According to r²SCAN+rVV10, trigonal MgI$_2$(0001) on top of trigonal PbSb$_2$O$_6$(10$\bar{1}$1) has an ideal work of separation of 0.249 J/m², a shortest nearest-neighbor distance across the interface of 3.32 Å and an interface dipole potential of -0.389 eV.

At the r²SCAN+rVV10 with HSE06 band edges level, the hexagonal ThNi$_2$(10$\bar{1}$1)/cubic SrO(100) interface (remark: this method failed a lab check: a barrier's change between two metals on one substrate) shows a Schottky barrier Φ$_n$ of 0.952 eV and a Schottky barrier Φ$_p$ of 3.82 eV.

According to r2SCAN, the (110) surface of manganese iron boride (MnFeB$_2$) (I4$_1$md) has a γ$_{surf}$ of 2.33 J/m².

At the r2SCAN level, intermetallic HfPd$_3$In$_2$ (P4/mmm) shows a ρ$_{calc}$ of 11.27 g/cm^3, a ΔE vs. competing phases of 53 meV/atom, a cohesive energy of the solid of 4.55 eV atom⁻¹ and a density of states at the Fermi level of 0.25 per eV per atom.

According to r²SCAN+rVV10 with HSE06 band edges, a tetragonal SnO$_2$(101)/rhombohedral Ba$_3$As$_2$O$_8$(0001) junction, fit 2 has a VBO (SnO$_2$ relative to Ba$_3$As$_2$O$_8$) of -1.87 eV and a CBO (SnO$_2$ relative to Ba$_3$As$_2$O$_8$) of -5.29 eV.

According to r²SCAN+rVV10, orthorhombic SrCaSn(100) on top of cubic BAs(110) has an ideal work of separation of 0.840 J/m², a shortest nearest-neighbor distance across the interface of 2.76 Å and an interface dipole potential of -2.40 eV.

At the a dielectric-dependent hybrid + spin-orbit coupling level, the PbTiO$_3$/CaHfO$_3$ heterojunction, strained to GdScO$_3$ (001) shows a VBO (PbTiO$_3$ relative to CaHfO$_3$) of 1.42 eV, a computed bandgap of PbTiO$_3$ of 2.42 eV and a computed bandgap of CaHfO$_3$ of 6.71 eV.

According to r²SCAN+rVV10, rhombohedral Al$_2$O$_3$(01$\bar{1}$2) on top of orthorhombic ZnO$_2$H$_2$(001) has an ideal work of separation of 2.09 J/m², a shortest nearest-neighbor distance across the interface of 1.86 Å and an interface dipole potential of 0.547 eV.

At the HSE06 + spin-orbit coupling level, the Al$_x$Ga$_{1-x}$N (x = 0.1875)/Al$_x$Ga$_{1-x}$N (x = 0.75) heterojunction, strained to Al$_{0.1875}$Ga$_{0.8125}$N (10$\bar{1}$0) (remark: this method failed a lab check: barrier for holes) shows a VBO (Al$_{0.1875}$Ga$_{0.8125}$N relative to Al$_{0.75}$Ga$_{0.25}$N) of 0.429 eV.

According to HSE06 + spin-orbit coupling, the Ge$_{1-x}$Sn$_x$ (x = 0.09375)/Si$_{1-x}$Ge$_x$ (x = 0.8125) heterojunction, strained to Ge (001) has a CBO (Si$_{0.1875}$Ge$_{0.8125}$ relative to Ge$_{0.90625}$Sn$_{0.09375}$) of 0.0493 eV, a VBO (Ge$_{0.90625}$Sn$_{0.09375}$ relative to Si$_{0.1875}$Ge$_{0.8125}$) of 0.316 eV, a computed bandgap of Ge$_{0.90625}$Sn$_{0.09375}$ of 0.459 eV and a computed bandgap of Si$_{0.1875}$Ge$_{0.8125}$ of 0.824 eV.

According to r²SCAN+rVV10, orthorhombic Zr$_2$Se(100) on top of cubic Xe(111) has a shortest nearest-neighbor distance across the interface of 3.35 Å and an interface dipole potential of 0.452 eV.

At the r²SCAN+rVV10 with HSE06 band edges level, a cubic KZnF$_3$(110)/cubic CdS(110) junction shows a VBO (KZnF$_3$ relative to CdS) of -2.47 eV and a CBO (KZnF$_3$ relative to CdS) of 1.80 eV.

According to r²SCAN+rVV10, hexagonal WC(10$\bar{1}$0) on top of tetragonal GeO$_2$(100) has a shortest nearest-neighbor distance across the interface of 2.10 Å and an interface dipole potential of -1.85 eV.

According to r²SCAN+rVV10, cubic SrSe(100) on top of orthorhombic Rb$_2$PtS$_2$(011) has an ideal work of separation of 0.322 J/m², a shortest nearest-neighbor distance across the interface of 3.42 Å and an interface dipole potential of 0.815 eV.

According to r²SCAN+rVV10 with HSE06 band edges, a trigonal ZrS$_2$(0001)/cubic Gd$_2$O$_3$(110) junction (remark: 4f levels left out) has a VBO (ZrS$_2$ relative to Gd$_2$O$_3$) of -0.152 eV and a CBO (ZrS$_2$ relative to Gd$_2$O$_3$) of -3.87 eV.

According to HSE06 + spin-orbit coupling, the InAs$_{1-x}$Sb$_x$ (x = 0.0625)/AlAs$_{1-x}$Sb$_x$ (x = 0.5) heterojunction, strained to AlAs$_{0.5}$Sb$_{0.5}$ (001) has a CBO (AlAs$_{0.5}$Sb$_{0.5}$ relative to InAs$_{0.9375}$Sb$_{0.0625}$) of 1.07 eV, a VBO (InAs$_{0.9375}$Sb$_{0.0625}$ relative to AlAs$_{0.5}$Sb$_{0.5}$) of 0.268 eV, a computed bandgap of InAs$_{0.9375}$Sb$_{0.0625}$ of 0.224 eV and a computed bandgap of AlAs$_{0.5}$Sb$_{0.5}$ of 1.57 eV.

According to HSE06 + spin-orbit coupling, the In$_{0.5625}$Ga$_{0.4375}$As$_{0.9375}$P$_{0.0625}$/In$_x$Al$_{1-x}$As (x = 0.5) heterojunction, strained to InP (001) has a CBO (In$_{0.5}$Al$_{0.5}$As relative to In$_{0.5625}$Ga$_{0.4375}$As$_{0.9375}$P$_{0.0625}$) of 0.521 eV, a VBO (In$_{0.5625}$Ga$_{0.4375}$As$_{0.9375}$P$_{0.0625}$ relative to In$_{0.5}$Al$_{0.5}$As) of 0.249 eV, a computed bandgap of In$_{0.5625}$Ga$_{0.4375}$As$_{0.9375}$P$_{0.0625}$ of 0.659 eV and a computed bandgap of In$_{0.5}$Al$_{0.5}$As of 1.43 eV.

According to r²SCAN+rVV10 with HSE06 band edges, a cubic ZnTe(100)/cubic CuI(100) junction, fit 2 has a VBO (ZnTe relative to CuI) of -0.350 eV and a CBO (ZnTe relative to CuI) of -0.872 eV.

According to HSE06 + spin-orbit coupling, InAs/In0.3125Al0.6875As0.5Sb0.5 on InP(001) has a CBO (In$_{0.3125}$Al$_{0.6875}$As$_{0.5}$Sb$_{0.5}$ relative to InAs) of 1.18 eV, a VBO (InAs relative to In$_{0.3125}$Al$_{0.6875}$As$_{0.5}$Sb$_{0.5}$) of -0.109 eV, a computed bandgap of InAs of 0.319 eV and a computed bandgap of In$_{0.3125}$Al$_{0.6875}$As$_{0.5}$Sb$_{0.5}$ of 1.39 eV.

According to r²SCAN+rVV10, cubic Au(110) on top of cubic ZnSe(110) (remark: this method failed a lab check: work of separation) has an ideal work of separation of 0.877 J/m².

According to r²SCAN+rVV10 with HSE06 band edges, a trigonal Pr$_2$O$_3$(0001)/orthorhombic Ta$_3$N$_5$(001) junction (remark: 4f levels left out) has a VBO (Pr$_2$O$_3$ relative to Ta$_3$N$_5$) of -1.09 eV and a CBO (Pr$_2$O$_3$ relative to Ta$_3$N$_5$) of 1.87 eV.

At the r2SCAN level, Ta2N3Cl (C2/m) shows a shear modulus of elasticity of 48 GPa and a Young's modulus E of 124 GPa.

According to r²SCAN+rVV10 with HSE06 band edges, Pnma YF3(010) on Fm-3m ZrO2(110) has a VBO (YF$_3$ relative to ZrO$_2$) of -3.44 eV and a CBO (YF$_3$ relative to ZrO$_2$) of 1.88 eV.

Experimentally, the interface of AlSb with InAs has a conduction band offset of 1.35 eV (AlSb's edge is the higher, InAs Gamma minimum to AlSb X minima). Experimentally, the interface of InAs with AlSb has a valence band offset of 0.11 eV (AlSb's edge is the higher, 300 K). At the HSE06 + spin-orbit coupling level, InAs/AlSb on In0.875Al0.125As(110) shows a CBO (AlSb relative to InAs) of 1.15 eV, a VBO (InAs relative to AlSb) of -0.299 eV, a computed bandgap of InAs of 0.333 eV and a computed bandgap of AlSb of 1.18 eV.

At the r2SCAN level, beryllium zinc phosphide (BeZn$_2$P$_2$) (P4$_2$/nmc) shows a shear modulus of elasticity of 37 GPa and a Young's modulus E of 94 GPa.

According to HSE06 + spin-orbit coupling, the Si/Ge$_{1-x}$Sn$_x$ (x = 0.125) heterojunction, strained to Ge (001) has a CBO (Ge$_{0.875}$Sn$_{0.125}$ relative to Si) of 0.692 eV, a VBO (Si relative to Ge$_{0.875}$Sn$_{0.125}$) of -0.777 eV and a computed bandgap of Si of 0.469 eV.

At the HSE06 + spin-orbit coupling level, the AlP/In$_x$Al$_{1-x}$P (x = 0.25) heterojunction, strained to In$_{0.25}$Al$_{0.75}$P (001) shows a CBO (In$_{0.25}$Al$_{0.75}$P relative to AlP) of 0.240 eV, a VBO (AlP relative to In$_{0.25}$Al$_{0.75}$P) of -0.0885 eV, a computed bandgap of AlP of 2.04 eV and a computed bandgap of In$_{0.25}$Al$_{0.75}$P of 2.20 eV.

At the r2SCAN level, ZnMnO2 (Pna21) shows a magnetization M of 0.00 μ_B/atom.

According to r²SCAN with HSE06 band edges, the Ti$_5$Ge$_3$/ZnTe(110) interface (remark: this method failed a lab check: a barrier's change between two contacts on one III–V crystal; this method failed a lab check: a barrier's change between two nitrides or other such compounds on Si or Ge) has a Schottky barrier Φ$_n$ of 0.863 eV and a Schottky barrier Φ$_p$ of 1.10 eV.

In experiments on Au on SnO2, the Schottky barrier for electrons is 0.98 eV (298 K, photoresponse). At the r²SCAN+rVV10 with HSE06 band edges level, the cubic Au(110)/tetragonal SnO$_2$(100) interface, fit 2 (remark: this method failed a lab check: a barrier's change between two metals on one substrate) shows a Schottky barrier Φ$_n$ of -0.245 eV and a Schottky barrier Φ$_p$ of 3.10 eV.

According to r²SCAN+rVV10, R-3m Bi4Se3(0001) on I41/amd TiO2(101) has a shortest nearest-neighbor distance across the interface of 2.91 Å and an interface dipole potential of -0.842 eV.

At the r²SCAN+rVV10 with HSE06 band edges level, a rhombohedral CdCl$_2$(0001)/rhombohedral KBiS$_2$(11$\bar{2}$0) junction shows a VBO (CdCl$_2$ relative to KBiS$_2$) of -3.56 eV and a CBO (CdCl$_2$ relative to KBiS$_2$) of -0.391 eV.